DFT results

Sn3GaBa2 (space group #156), element: Ga by r2SCAN, harmonic → r2SCAN rms vibrational amplitude of Ga per Cartesian direction at 298 K 0.149 Å